crystal; space group; theory; remark; result; experimental value
tetragonal rhodium vanadate; P43; HSE06; -; "theoretical least direct gap 2.07 eV; density 5.80 g/cm³; energy above competing phases 71 meV/atom"; -
2H delafossite AlAuO2; -; HSE06; -; theoretical least direct gap 2.64 eV; -
tetragonal ZnHgMg2Se4; I-42m; HSE06; -; "theoretical least direct gap 2.13 eV; theoretical band gap with spin-orbit coupling 2.00 eV"; -
orthorhombic hafnium titanate; P21212; HSE06; -; "theoretical least direct gap 4.37 eV; theoretical band gap with spin-orbit coupling 4.37 eV"; HfTiO4 (orthorhombic, Pbcn): optical gap = 3.42 eV (film, annealed, indirect allowed transition, XPS Hf:Ti 0.38:0.62, optical absorption)
TmCrS3; P6322; HSE06; 4f levels left out; "theoretical least direct gap 2.44 eV; theoretical band gap with spin-orbit coupling 2.25 eV"; -
rhombohedral VCu3TeS3; R3m; HSE06; -; "theoretical least direct gap 2.01 eV; theoretical band gap with spin-orbit coupling 1.54 eV"; -
rhombohedral ZnCdTeSe; R3m; HSE06+D3; -; "theoretical least direct gap 1.72 eV; density 5.78 g/cm³; energy above competing phases 32 meV/atom"; -
monoclinic Ti4BiCa2NaO12; Pm; r²SCANh; -; "theoretical least direct gap 3.79 eV; theoretical band gap with spin-orbit coupling 3.79 eV; density 5.02 g/cm³; energy above competing phases 9 meV/atom"; -
cubic AlRuCoTi; F-43m; r2SCAN; -; theoretical least direct gap 0.15 eV; -
cubic Cs2Mg2S3O12; P213; HSE06; -; "theoretical least direct gap 7.84 eV; theoretical band gap with spin-orbit coupling 7.83 eV; density 3.76 g/cm³; energy above competing phases -16 meV/atom"; -
Sr2Pb; Pnma; HSE06; -; theoretical least direct gap 0.08 eV; -
tetragonal TaAu2CuTe4; P-42c; HSE06; -; theoretical least direct gap 1.93 eV; -